Calculated properties

Within r²SCAN, a neutral Sn antisite on the Ag site (site 1 of 2) in SnCuAg2S4 in #82 (32-site supercell, all Δμ = 0 relative to the elemental phases) is found to have an E_form of -0.82 eV.
Within HSE, the neutral Ga vacancy (site 1 of 3) in Ga5InP6 in #3 (24-site supercell, all Δμ = 0 relative to the elemental phases) (remark: doubtful: it includes the strain energy of another functional's geometry) is found to have an E_form of 5.22 eV.
A neutral Na-on-Tl antisite in NaTlS3 in Cm (30-atom cell, from the pure elements) was studied in optPBE-vdW (remark: doubtful: it includes the strain energy of another functional's geometry), where its E_form equals -1.24 eV.
Within HSE, the neutral P vacancy (site 4 of 4) in GaCu4P10 in #160 (30-site supercell, all Δμ = 0 relative to the elemental phases) (remark: doubtful: it includes the strain energy of another functional's geometry) is found to have an E_form of 0.84 eV.
A neutral Se interstitial in Sb2Se in #164 (Se-rich environment, 36 atoms per supercell) was studied in SOGGA (remark: doubtful: it includes the strain energy of another functional's geometry), where its E_form equals 1.04 eV.
Within PBEsol+D3(BJ), the neutral Te vacancy (site 1 of 7) in Zn7CdSeTe7 in #6 (32-site supercell, all Δμ = 0 relative to the elemental phases) (remark: doubtful: it includes the strain energy of another functional's geometry) is found to have an E_form of 3.59 eV.
Within r2SCAN+D4, the neutral F vacancy (3-fold site) in Cs2SbOF5 in #107 (36-site supercell, all Δμ = 0 relative to the elemental phases) is found to have an E_form of 4.57 eV.
Within r²SCAN, a neutral Y antisite on the Sc site in InAlScYN4 in #10 (32-site supercell, all Δμ = 0 relative to the elemental phases) is found to have an E_form of 0.86 eV.
Within HSE, a neutral La antisite on the In site in In3Rh2La3 in #157 (24-site supercell, all Δμ = 0 relative to the elemental phases) (remark: doubtful: it includes the strain energy of another functional's geometry) is found to have an E_form of 0.70 eV.
A neutral Bi antisite on the Ag site in Cs4Ag2PBi in #38 (32-site supercell, all Δμ = 0 relative to the elemental phases) was studied in r²SCAN, where its E_form equals 0.41 eV.
A neutral Pd vacancy (next to 8 Pd, 2 Ta and 2 Te) in TaPd6Te in P4/mmm (32-atom cell, from the pure elements) was studied in GGA-PBEsol, where its E_form equals 1.53 eV.
Within r²SCAN, a neutral P antisite on the Zn site in ZnFr4P2 in #166 (28-site supercell, all Δμ = 0 relative to the elemental phases) is found to have an E_form of 1.49 eV.
Within r²SCAN, the neutral Ga vacancy in GaIn4Mg5 in #123 (40-site supercell, all Δμ = 0 relative to the elemental phases) (remark: doubtful) is found to have an E_form of 0.67 eV.
Within WC, a neutral Al interstitial in Al2Mg3Se6 in #146 (33-site supercell, all Δμ = 0 relative to the elemental phases) (remark: doubtful: it includes the strain energy of another functional's geometry) is found to have an E_form of 1.71 eV.
A neutral Ir antisite on the Si site (next to 3 Ir) in Ir2Ca3Si4 in #12 (27-site supercell, all Δμ = 0 relative to the elemental phases) was studied in HSE (remark: doubtful: it includes the strain energy of another functional's geometry), where its E_form equals 2.06 eV.
A neutral Ca-on-Sn antisite (5-fold site) in Ca2Pt4AuSn3 in P-4m2 (30-atom cell, from the pure elements) was studied in MACE-MPA-0 (machine-learned potential), where its E_form equals 0.53 eV.